DFT results

formula, space group, functional, remark, result
Zr5Pd, Cmmm, DFT (r2SCAN), -, number of electrons in occupied 4d states per Zr atom 3.1; band center ε_4d − EF of occupied Zr states -1.48 eV; number of electrons in occupied 4d states per Pd atom 9.2; band center ε_4d − EF of occupied Pd states -3.87 eV
Rb3Ac3ZrO8, R-3m, DFT (r2SCAN), -, conduction-band density-of-states effective mass 0.57 m_0; CB effective density of states at room temperature 1.1e+19 cm^-3; energy separation to the next conduction band 0.72 eV; hole effective mass mh* 1.3 m_0; DOS effective mass m*_DOS (holes) 2.4 m_0; Nv at room temperature 9.5e+19 cm^-3
C10H17NO3S, P-1, r²SCAN+rVV10, -, me* (4° from a*) 1.5 m_0; effective electron mass at 26° to the b* axis 12 m_0; me* at 4° from [01−1] 14 m_0
Pr5Ta2O12, C2/m, hybrid DFT (HSE06), 4f levels left out, theoretical Eg^dir 1.69 eV